r2SCAN+rVV10 predicts that β-BiI (C2/m) (+4.5% biaxial strain in the (001) plane) has a hole eff. mass (directional harmonic avg.) of 0.504 mₑ.
GFN1-xTB (tight binding) predicts that titanium dioxide(B) (uniaxial strain ε = +2.4% along [010]) (remark: doubtful) has a hole eff. mass (directional harmonic avg.) of 4.211 mₑ. Experimentally, unstrained TiO2 (anatase, I41/amd) has a hole mass of 0.8 m_e (298 K).
DFT (PBE) predicts that AlGaInSb₃ (Cm, No. 8) has a hole eff. mass (directional harmonic avg.) of 0.064 mₑ.
DFT (r2SCAN) gives AlLi₃SrTe₄ (P-43m, No. 215) a hole eff. mass (directional harmonic avg.) of 0.840 mₑ.
mBJ predicts that GeO₆TiZn₂ (R3, No. 146) has a hole eff. mass (directional harmonic avg.) of 2.931 mₑ.
DFT (PBEsol) gives CdMnSeTe (R3m) (+2% uniaxial strain along [0001]) (remark: not the ground state; doubtful: the gap is so narrow that the bands may be inverted) a hole eff. mass (directional harmonic avg.) of 0.108 mₑ.
DFT (PBE) predicts that WCrO6 (P21) (remark: doubtful) has a hole eff. mass (directional harmonic avg.) of 1.519 mₑ.
DFT (PBE) predicts that delafossite CuO₂Sc (R-3m, No. 166) (remark: doubtful) has a hole eff. mass (directional harmonic avg.) of 0.912 mₑ.